Calculated properties

Formula & Space group & Method & Electron band mass [m_e] \\
\hline
TiSiC$_{2}$ & P6$_{3}$mc & WC & 0.67 \\